| Formula | Symmetry | System | Functional | Result |
|---|---|---|---|---|
| tetragonal ordered Sr0.5Ca0.5O | #123 | - | LDA | volume 14.9 Å³ per atom |
| monoclinic BiSbS3 | #9 | - | PBE | theoretical density 4.833 g/cc; mean nearest-neighbour distance 2.543 Å; lattice parameter a 10.43 Å; unit-cell parameter b 8.298 Å; c lattice constant 6.982 Å; angle between the a and c axes of the conventional cell 103.9 degrees |
| tetragonal Fe | #139 | -2.4% biaxial strain in the (110) plane | MEAM (force field) | highest Γ-point phonon frequency of the simulation cell 243.8 1/cm; strain energy 2.780 meV per atom; average in-plane stress (tensile positive) -1.280 GPa |
| tetragonal CoNiSi4 | #129 | +3.6% shear strain between [001] and [100] | RPBE | calculated E_gap 0.00 eV |
| monoclinic K2NaNi2O4 | #15 | - | r2SCAN | largest on-site spin moment 0.630 μ_B |
| SiC3 | P-4m2 | +3% biaxial strain in the (001) plane | TPSS | volume 8.4 Å³ per atom |
| cubic K2YAgBr6 | #225 | - | MACE-MPA-0 (machine-learned potential) | formation energy from the elements -1.65 eV per atom |
| IrPt2Te6 | C2/m | - | PBE | volume 25.5 Å³ per atom |